Simulation summary

Task: estimate the r²SCAN+SOC result for arsenic at the sulfur position (As_S) in tetragonal PtS [P4₂/mmc, tetragonal] (under -0.75% of biaxial strain in the (001) plane, 1 in 16) (remark: doubtful: it includes the strain energy of another functional's geometry).
Answer: substitutional energy 1.26 eV